First-principles data

According to r2SCAN molecular dynamics, the recoil ejection of Hf from the surface of monoclinic HfO₂(-111), initially bare, with 0.8 HF per nm² added (kick along the outward normal to the Hf atom, which has 6 Hf-O and 1 Hf-F bonds to the surface and lies 1.71 Å below the highest atom, 1.31 nm² cell at 0 K) (remark: not checked against measurements) has an outward kinetic energy left to the HfFO(OH) once it has escaped (estimated after a recoil of 25.3 eV) of 1.52 eV, an outward kinetic energy left to the HfFO(OH) once it has escaped (estimated after a recoil of 25.54 eV) of 1.80 eV and an outward kinetic energy left to the HfFO(OH) once it has escaped (estimated after a recoil of 36.83 eV) of 13.54 eV.